Calculated properties

Task: estimate the RPBE ΔSCF on r2SCAN+rVV10 geometries result for a surface Mo atom (bonded to 2 O and 10 Mo, and to O and C of the adsorbate; 1.1 Å below the adsorbate-free surface's top heavy atom) beside reacted tricarbonyl(2,3-dimethylbutadiene)ruthenium (split into C8H10O2Ru (on Mo and O) and CO (on Mo)) on Mo(110), with half a layer of O in threefold hollows (2×1) (coverage 0.89 per nm²) (remark: its lab check passed, but had no case like this; other products may be lower).
Answer: Fermi-referenced Mo 3d5/2 XPS binding energy calibrated to a single measured peak 228.37 eV and Mo 3d5/2 BE shift from the substrate signal 0.47 eV